| Formula | Symmetry | System | Functional | Remark | a_iso(¹¹⁹Sn) [MHz] | ¹¹⁹Sn dipolar hyperfine coupling T (A∥ = a_iso + 2T) [MHz] |
|---|---|---|---|---|---|---|
| rutile stannic oxide | P4₂/mnm | indium-gallium pair (In_Sn–Ga_Sn), charge -1, spin 1/2, about Cs symmetry, nucleus: Sn with 6 O at 2.06 to 2.08 Å, 4.79 Å from the atom with the most spin, mean of 2 alike | DD-PBE0 on HSE06 geometries | the isotropic part lacks core polarization | 10.6 | -0.79 |